{"compound": "silyl-transfer reaction YCl3 + Si2H6 → Y(SiH3)Cl2 + SiH3Cl in the gas phase", "method": "r2SCAN-D4//ωB97X-D3(BJ)", "remark": "not checked against measurements", "reaction enthalpy at 298 K [kJ/mol]": 146.4}
{"compound": "monoclinic HfO2", "system": "point defect Sn_Hf, charge -1, spin 1/2, about C1 symmetry, nucleus: O with 2 Hf at 2.01 to 2.10 Å and 1 Sn at 2.06 Å, 2.06 Å from the atom with the most spin", "method": "hybrid DFT (HSE06)", "remark": "this charge is never the stable one", "isotropic ¹⁷O hyperfine coupling a [MHz]": -63.4, "axial ¹⁷O hyperfine coupling b (A∥ = a + 2b) [MHz]": -9.48, "quadrupole coupling eQVzz/h of ¹⁷O [MHz]": -2.06, "field-gradient asymmetry η": 0.55, "net spin on the atom (in its Voronoi cell) [electrons]": 0.061, "net s spin on the atom (in its PAW sphere) [electrons]": 0.007}